Simulation summary

In2AlAs3 (I-4m2), at 300 K
functional: r2SCAN+rVV10
median phonon mean free path for heat conduction: 270 nm
median speed of heat-carrying phonons: 2.3 km s⁻¹
median lifetime of heat-carrying phonons: 100 ps

SrAsO3 (P1)
functional: r2SCAN
ε∞: 2.99
ε_ion: 5.42
n: 1.73
double refraction: 0.052
normal-incidence reflectance below the band gap: 0.071
high-frequency polarizability α∞: 8.00 Å³ per formula unit

CaIn (I4/mmm)
functional: r2SCAN
largest phonon frequency in the Brillouin zone: 199 1/cm
phonon band center: 116 1/cm
Debye temperature θD from the average phonon frequency: 223 K
widest gap in the phonon density of states: 7 1/cm
vibrational zero-point energy: 21.6 meV/atom
constant-volume specific heat capacity at 298 K: 0.313 J/g·K

Sc2S3 (Fddd)
functional: HSE06 with spin–orbit coupling
σa/τ (undoped, 900 K): 5e-05 ×10¹⁸ per Ω m s
σbb/τ at zero doping and T = 900 K: 5.2e-05 ×10¹⁸ per Ω m s
ratio of c-axis electrical conductivity to relaxation time at 900 K without doping: 4.3e-05 ×10¹⁸ per Ω m s

CuS2O7 (P-1)
functional: r2SCAN and HSE06
frequency of the highest polar LO mode: 1381 1/cm

Ag2ScAlSe4 (Pmn21), temp. 300 K
functional: r2SCAN+rVV10
κL,a: 0.49 W/m-K
b-axis lattice thermal conductivity: 0.29 W/m-K
LTC along the c-axis: 0.42 W/m-K

CsGdSiS4 (P212121), temp. 600 K
functional: r2SCAN+rVV10
phonon frequency below which 50% of the heat is carried for a grain size of 100 nm: 41 1/cm
phonon frequency below which 90% of the heat is carried for a grain size of 100 nm: 157 1/cm

SrNiTeO6 (P312)
functional: r2SCAN+U
highest longitudinal piezoelectric constant e: 0.36 C/m2
largest longitudinal piezoelectric charge coefficient: 3.1 pC/N
largest piezoelectric shear constant d: 7.0 pC/N
magnitude of the hydrostatic piezoelectric coefficient dh: 0.0 pC/N
maximum longitudinal piezoelectric voltage coefficient: 30.5 mV m/N
largest electromechanical coupling k_t²: 0.5 %

GaVO4 (Cmcm), 2p core orbital of gallium, reference: gallium, in space group 64
functional: r2SCAN
core-electron binding energy (CEBE) measured from the VB top: 1115.28 eV
core-level shift (CLS): -1.12 eV
initial-state term of the binding energy shift ΔEB: -3.13 eV
final-state contribution to the CLS: 2.02 eV

thiogallate-type CdAl2Se4, temp. 300 K
functional: r2SCAN+rVV10
frequency below which phonons contribute 50% of κL: 32 1/cm
frequency below which phonons contribute 90% of κL: 70 1/cm

Sn2O3 (R-3), holes in the valence band
functional: HSE06 with spin–orbit coupling
Seebeck coefficient (1e+18 cm⁻³ doping, 300 K): 438 uV/K
Seebeck coefficient (1e+19 cm⁻³ doping, 300 K): 245 uV/K
Seebeck coefficient (1e+20 cm⁻³ doping, 300 K): 88 uV/K
Seebeck coefficient (1e+21 cm⁻³ doping, 300 K): 30 uV/K

K3Cu2O4 (Cmcm)
functional: r2SCAN
largest phonon frequency in the Brillouin zone: 649 1/cm
maximum longitudinal phonon frequency at the Gamma point: 649 1/cm
phonon band center: 273 1/cm
Debye temperature θD from the average phonon frequency: 523 K
widest gap in the phonon density of states: 19 1/cm
vibrational zero-point energy: 50.7 meV/atom